{"formula": "CNbPV", "sg": "R3m, no. 160", "xc": "PET-OMAD-S (machine-learned potential)", "c44 [GPa]": 104.8, "polycrystalline Poisson's ratio ν (Hill average)": 0.308, "vL (polycrystal) [km/s]": 7.292, "aggregate shear-wave velocity VS [km/s]": 3.842, "θD from the mean sound velocity [K]": 554.8}
{"formula": "Al2InN3 (aluminum indium nitride)", "sg": "P-3m1, no. 164", "xc": "PET-OMat-S (machine-learned potential)", "c44 [GPa]": 111.0, "polycrystalline Poisson's ratio ν (Hill average)": 0.233, "vL (polycrystal) [km/s]": 7.967, "aggregate shear-wave velocity VS [km/s]": 4.702, "θD from the mean sound velocity [K]": 721.7}
{"formula": "AsBaFHg", "sg": "P4/nmm, no. 129", "xc": "PBEsol", "c44 [GPa]": 12.65, "polycrystalline Poisson's ratio ν (Hill average)": 0.338, "vL (polycrystal) [km/s]": 3.077, "aggregate shear-wave velocity VS [km/s]": 1.521, "θD from the mean sound velocity [K]": 179.4}
{"formula": "cinnabar CdTe", "sg": "P3121, no. 152", "case": "lattice parameters set to HgTe values", "xc": "optB88-vdW", "c44 [GPa]": 16.23, "polycrystalline Poisson's ratio ν (Hill average)": 0.284, "vL (polycrystal) [km/s]": 2.860, "aggregate shear-wave velocity VS [km/s]": 1.569, "θD from the mean sound velocity [K]": 162.3, "measured": "unstrained CdTe (F-43m): longitudinal speed of sound 3.08 km/s; unstrained CdTe (zinc blende, F-43m): Debye temperature 163 K (from elastic constants); unstrained CdTe (zincblende, F-43m): Poisson's ratio 0.41, transverse speed of sound 1.7 km/s (300 K)"}
{"formula": "intermetallic MnFeNi6", "sg": "P4/mmm, no. 123", "xc": "PET-OMat-S (machine-learned potential)", "c44 [GPa]": 133.4, "polycrystalline Poisson's ratio ν (Hill average)": 0.270, "vL (polycrystal) [km/s]": 5.851, "aggregate shear-wave velocity VS [km/s]": 3.283, "θD from the mean sound velocity [K]": 487.0}
{"formula": "GaAlNP", "sg": "P3m1", "xc": "PET-OMAD-S (machine-learned potential)", "c44 [GPa]": 46.92}
{"formula": "ordered Cs0.5Rb0.5F", "sg": "P4/mmm, no. 123", "xc": "PET-MAD-S 1.6 (machine-learned potential)", "c44 [GPa]": 8.35, "polycrystalline Poisson's ratio ν (Hill average)": 0.294, "vL (polycrystal) [km/s]": 3.168, "aggregate shear-wave velocity VS [km/s]": 1.710, "θD from the mean sound velocity [K]": 194.5}
{"formula": "ordered Ga1.5Al0.5O3", "sg": "R3, no. 146", "xc": "GFN1-xTB (tight binding)", "c44 [GPa]": 10.04, "polycrystalline Poisson's ratio ν (Hill average)": 0.417, "vL (polycrystal) [km/s]": 5.649, "aggregate shear-wave velocity VS [km/s]": 2.131, "θD from the mean sound velocity [K]": 330.5}